{"compound": "unsupported 6-cation-layer slab model of the rutile (P42/mnm) TiO2 (110) surface", "system": "2×1 cell, bare, 1 Zn_Ti + 1 V_O per 38 Å² cell, dopants in the second cation layer", "method": "r2SCAN on r2SCAN+rVV10 geometries", "remark": "the same calculation in r2SCAN+rVV10 missed its lab check", "segregation energy from the film center, negative if favorable [eV per Zn]": 0.278}